formula, symmetry, system, theory, remark, result, measured
GeSi, Pm, "Sb substituting for Ge (SbGe) (site 4 of 6), 8.33% Sb-doped", DFT (PBE), -, calculated widest gap in the density of states around E_F 0.485 eV; calculated energy separation between the highest filled and lowest empty states 0.000 eV, "Si0.5Ge0.5 (alloy, amorphous): optical gap = 1.43 eV (film, hydrogenated a-Si,Ge:H, about 50 at.% Ge, magnetron sputtered, Tauc plot)"
AsIn2P, I-42d, -, PET-OMAD-S (machine-learned potential), without LO-TO splitting, highest Γ-point phonon frequency 318 cm⁻¹, -
(10-10)-oriented MoN2V surface, P-3m1, film 4.8 angstroms in thickness, DFT (r2SCAN), -, specific surface energy 2.20 J/m2, -
(11-20)-oriented As2In5Sb3 surface, R3m, film 9.0 angstroms in thickness, DFT (r2SCAN), -, ionization potential (IP) 4.91 eV, -
Mg3P2, P-3m1, -, DFT (PBEsol), -, formation energy per atom -0.65 eV per atom, Mg3P2 (Ia-3): formation enthalpy = -464.42 kJ/mol (298 K)
PbTa3, Pm-3n, -, r²SCAN+rVV10, doubtful, mean density of states in a window of roughly ±0.4 eV centred on E_F 0.814 states/eV per atom, -
Ge3N8Si3, R3, "neutral N vacancy (VN) (next to 3 Ge), simulation box of 28 atoms", DFT (LDA), doubtful, net spin magnetic moment per cell 0.001 μ_B; maximum spin magnetic moment on a single atom 0.000 μ_B, -
AgAl, P-6m2, "neutral Al antisite on the Ag site (AlAg), 36-atom simulation cell, Al-rich chemical potentials", DFT (PBE), doubtful: it includes the strain energy of another functional's geometry, formation energy E_f 0.70 eV, -